Calculated properties

Formula; Case; Functional; Remark; Result
isolated slab with 6 metal-atom layers built from bulk ferroelectric Pca21 Hf0.5Zr0.5O2 in the (001) orientation; polar axis c, Hf and Zr in alternate planes, 1×2 cell, with 2 × (OH⁻ added on the positive face and H⁺ added on the negative face), doped with 2 Gd for Hf and 1 O vacancy per 53 Å² cell, dopants in the outermost cation layer at the polarization's positive face; r²SCAN+rVV10; "not checked against measurements; includes a lasting rearrangement of the host"; solution energy relative to bixbyite Gd2O3 and monoclinic HfO2 -0.394 eV per Gd
a free-standing (101) film of 6 cation layers cut from tetragonal (P42/nmc) HfO2; indexed on a 3.6 × 3.6 × 5.2 Å cell, bare, doped with 2 Gd for Hf and 1 O vacancy per 45 Å² cell, dopants in the outermost cation layer; PBEsol on r²SCAN+rVV10 geometries; "not checked against measurements; the doped film is only metastable"; "solution energy relative to bixbyite Gd2O3 and monoclinic HfO2 -0.899 eV per Gd; vacuum-level offset of the doped film minus that of the undoped film (dopant-side face relative to the opposite face) -0.17 eV"
isolated slab with 6 metal-atom layers built from bulk ferroelectric Pca21 ZrO2 in the (100) orientation; polar axis c, 1×2 cell, bare, doped with 2 Gd for Zr and 1 O vacancy per 51 Å² cell, dopants in the outermost cation layer; LDA on r²SCAN+rVV10 geometries; "not checked against measurements; the doped film is only metastable"; "solution energy relative to bixbyite Gd2O3 and monoclinic ZrO2 -0.034 eV per Gd; vacuum-level offset of the doped film minus that of the undoped film (dopant-side face relative to the opposite face) -0.74 eV"